Computed values

amorphous InGaZnO4 quenched at 270 K/ps, Ga atom (bonded to 4 O at 1.80 to 1.89 Å) (the lower in coupling of 2 such), defect-free, melt-quenched sample 2 | r2SCAN (remark: such values missed their lab check; a learned potential made the glass) | ⁷¹Ga quadrupole coupling C_Q (eQV_zz/h) 16.0 MHz | EFG asymmetry parameter η 0.75
Al2Pd in Fm-3m, r²SCAN geometry | HSE06 | product of bulk resistivity and electron mean free path, ρ₀λ, for constant mean free path 7.80 ×10⁻¹⁶ Ω m²
gas-phase dissociative ionization e⁻ + SiHMe(OEt)2 → SiH(OEt)2 + CH3⁺ + 2 e⁻ | PBE0-D3(BJ)//ωB97X-D3(BJ) (remark: not checked against measurements) | thermodynamic threshold (T = 0 K) 13.88 eV
amorphous SiC:H dielectric whose H atomic fraction is 42% (represented by Si40C44H60), one HCl molecule | r2SCAN on r2SCAN+rVV10 geometries (remark: not checked against measurements; the glass is a bond-switching model; for the intact gas, which may also react with the glass; in some cells a lower path may be missing, or the gas reacts beyond the saddle) | median activation energy of permeability for 5 model cells (peak of the lowest-barrier path across the glass, gas-phase reference) 2.44 eV | median migration energy Em of 5 model cells (deepest site to the peak of the lowest-barrier path across the glass) 2.16 eV
pristine W(110), pentakis(dimethylamido)tantalum adsorbed on a full inhibitor layer of acetylacetone (enol) (bound by Hacac → C5H7O2* + ½ H2; 2.7 per nm²), less one molecule per cell,, A = 1.48 nm², P = 10 Pa | transition-state theory on r2SCAN+rVV10 (remark: not checked against measurements; with estimated vibrations) | base-10 logarithm of the equilibrium fractional coverage of the intact adsorbate at 250 °C, without reactions -6.0
free pair of neutral nickel and tellurium atoms, Φ = V/VC, with VC the bare-nucleus Coulomb repulsion, lowest electronic state found | scalar-relativistic r2SCAN (remark: not checked against measurements) | Coulomb screening function at an internuclear distance of 0.7 Å 0.0224 | Coulomb screening function at an internuclear distance of 0.8 Å 0.0157 | Coulomb screening function at an internuclear distance of 0.9 Å 0.0110 | Coulomb screening function at an internuclear distance of 1 Å 0.00746 | Coulomb screening function at an internuclear distance of 1.1 Å 0.00504 | Coulomb screening function at an internuclear distance of 1.2 Å 0.00343
amorphous indium gallium zinc oxide with an atomic ratio of In:Ga:Zn = 1:3:6, Zn atom (bonded to 5 O; to 6 O without the defect; 3.47 Å from the defect) at an O vacancy holding one H (charge +1; as H on metal; the missing O was bonded to 2 In, 1 Ga and 1 Zn; nearest metals In at 1.8 Å, Zn at 2.2 Å, Ga at 2.2 Å, In at 2.5 Å and Zn at 3.4 Å) | r2SCAN (remark: such values missed their lab check; a learned potential made the glass; includes a lasting rearrangement of the glass) | C_Q (e²qQ/h) of ⁶⁷Zn -21.8 MHz | EFG asymmetry parameter η 0.71
pristine Cu(111), reaction Hf(MeCp)2Me(OMe) → Hf(MeCp)2(OMe)* + Me* (Hf(MeCp)2Me(OMe) = methoxo(methyl)bis(methylcyclopentadienyl)hafnium) at a full inhibitor layer of aniline (bound by aniline → C6H6N* + ½ H2; 5.4 per nm²), less one molecule per cell,, in-plane cell area 1.48 nm² | optB88-vdW//r2SCAN+rVV10 (remark: not checked against measurements; a lower path may exist; a surface atom is drawn up, over an unknown barrier; from a constrained structure, not a true saddle) | ΔE‡ relative to the separated reactants 1.48 eV | barrier height measured from the adsorbed state 2.32 eV | shift of the transition-state energy by the inhibitor, inhibited less uninhibited surface, each at its best site 1.88 eV
wurtzite CdSe in P63mc, Ti on Cd's site | HSE06 (remark: this method missed its lab check on levels) | ZPL (e⁻ capture at q = +2) 1.14 eV | relaxation energy for electron capture in charge state +2 0.39 eV | mean phonon energy of the q → q − 1 electron-capture transition with q = +2 25 meV | Huang–Rhys factor S (lower bound, electron capture, q = +2) 15.8 | configuration-coordinate crossing-point barrier for electron capture by the +2 charge state 0.36 eV | free-to-bound emission peak (radiative electron capture, initial q = +2) 0.75 eV
pristine wurtzite ZnO(10-10), etch step PF3(g) → F (on 2 Zn) + PF2 (on 1 O and 1 Zn) (PF3 breaking its P-F bond), A_cell = 1.34 nm² | HSE06-D3(BJ)//r2SCAN+rVV10 (remark: the saddle covers only a later part of the step) | computed gap between the highest occupied and lowest unoccupied levels of the thin slab at the TS, including surface states 2.56 eV
otherwise H-covered Si0.5Ge0.5(001)-2×1, strained to the lattice of Si (−2.0%), reaction SiH2Cl2(g) → SiH2Cl* + Cl* (dissociative adsorption) at the two atoms of one dimer (bare Si and bare Si), 2.36 nm² cell | rev-vdW-DF2//r2SCAN+rVV10 (remark: r2SCAN+rVV10 missed its lab check on barriers; one random arrangement of the alloy) | ΔE‡ (from the adsorbed state) 0.12 eV | ΔETS with reactants at infinite separation as reference -0.25 eV | reverse barrier 1.90 eV | overall energy barrier (largest rise from any state to a later one) 0.12 eV
the gas-phase dissociative electron attachment e⁻ + Rh(acac)(cod) → Rh(acac)⁻ + cod, acac: acetylacetonato, cod: 1,5-cyclooctadiene | ωB97M-V//ωB97X-D3(BJ) (remark: not checked against measurements; a ground state's spin is unsure; spin-contaminated) | thermodynamic threshold (T = 0 K) 3.03 eV
the reaction CH2C(C)C* → CHC(C)C* + H* on Ni(111) | RPBE//rev-vdW-DF2 (remark: not checked against measurements) | reaction energy at infinite separation of the adsorbed species 0.80 eV
gas-phase dissociative electron attachment e⁻ + ZnCl(NMe2) → Zn(NMe2) + Cl⁻ | ωB97M-V//ωB97X-D3(BJ) (remark: not checked against measurements) | thermodynamic threshold (T = 0 K) 1.03 eV
missing O atom near the interface of amorphous Al2O3 with amorphous InGaZn4O7, 3.7 Å from interface 1 in a-InGaZn4O7, coordinated by 1 In and 3 Zn | HSE06 (remark: one site in one model; a metastable level; the glass itself may hold the carrier; this method missed its lab check; includes rebonding) | vertical trap level ET − EV(a-InGaZn4O7) for charge +1 → 0 2.60 eV | E(q = 0, geometry of q = +1) − E(q = 0, relaxed geometry) 1.00 eV | vertical trap level ET − EV(a-InGaZn4O7) for charge 0 → +1 0.46 eV | E(q = +1, geometry of q = 0) − E(q = +1, relaxed geometry) 1.15 eV | 1D configuration coordinate offset ΔQ, charge states +1/0 8.4 amu^½ Å
gas-phase dissociative ionization e⁻ + CuF(vtms) → CuF⁺ + SiMe3(vinyl) + 2 e⁻, vtms: vinyltrimethylsilane | r2SCAN-D4//ωB97X-D3(BJ) (remark: not checked against measurements) | thermodynamic threshold (T = 0 K) 12.71 eV